According to PBEsol, the band of the O-H stretch of hydrogen-bonded OH bonded to Si (the lower in wavenumber of 2 such; one mode per cell) at the reacting site after the step O-H* + RuCpEt(CO)2 → O-Ru(C5H5)(CO)2* + C2H6 on (101) surface of α-cristobalite SiO2 with 4.9 Q³ silanols/nm² (cell area 1.6 nm²) (remark: such values missed their lab check in r2SCAN+rVV10; the product may have lower forms) has a harmonic normal-mode frequency of 3216 cm⁻¹.